In3Au12Sb in Fmm2
functional: r2SCAN meta-GGA
E_form: -0.1 eV per atom

ZrKO3 in C2/m
functional: MACE-MPA-0+D3(BJ) (machine-learned potential)
E_form: -2.7 eV per atom

Pt2CoRh in R-3m
functional: HSE06 hybrid DFT
remark: doubtful: it includes the strain energy of another functional's geometry
E_form: -0.2 eV per atom

TiTl2LiCl6 in R-3
functional: DFT (PBEsol)
E_form: -1.4 eV per atom